First-principles data

When the F–N complex (FO–NO) in bixbyite yttrium oxide (charge -1, spin 1/2, about C1 symmetry, nucleus: Y with 5 O at 2.22 to 2.35 Å and 1 F at 2.43 Å, 4.02 Å from the atom with the most spin) is calculated with r2SCAN on HSE06 geometries (remark: hardly checked against measurements for such a metal; this charge is never the stable one; the orbital term is left out, and may be large; the isotropic part lacks core polarization), the ⁸⁹Y Fermi contact coupling a_iso is -30.7 MHz and the axial component b of the ⁸⁹Y hyperfine tensor (where A∥ = a + 2b) is -3.74 MHz.